Simulation summary

Ni₁₀Pd₄CoFe (space group C2/m), uniaxially strained by +0.5% along [010] by PET-OMat-S (machine-learned potential) -> average volume per atom 12.2 Å³ per atom